Pb5Sn4Te10 in R-3m by r2SCAN → D_calc 7.14 g/cm^3, energy of cohesion 2.97 eV atom⁻¹, DOS at EF 0.533 per eV per atom
Ga3InAs4 strained by +0.5% and capped with AlGa3As2Sb2, cation layer first by PBEsol → magnitude of the barrier-layer strain εb 1.66 %